Computed values

B3LYP-D4/C-PCM run on the aqueous cleavage of the Mo-O bond of MoO2(OH)-OMoO2OH (a cluster model of MoO3) by NH2OH (by its O), 3 further explicit waters, etchant at 1 mol/L, a path on which the metal first binds the new group (remark: this method missed its lab check; rough, as its top isn't a saddle; the metal has fewer neighbors than in many solids, so may react far more easily than its film; the metal may hold too few waters; ωB97M-V's barriers on metals are below measured ones; forms with a further bridge, which can be much lower, were left out) finished: Gibbs free energy rise ΔG (25 °C, between the two barrier-defining points of ωB97M-V) = 48.4 kJ mol⁻¹
B3LYP-D4/C-PCM run on Si-Si bond cleavage in Si(OH)₃-SiH₃ (a cluster model of silicon) by HF in aqueous solution, associative pathway, 3 additional explicit waters, etchant concentration 1 mol/L (remark: this method missed its lab check) finished: Gibbs free energy rise ΔG (25 °C, between the two barrier-defining points of ωB97M-V) = 90.8 kJ mol⁻¹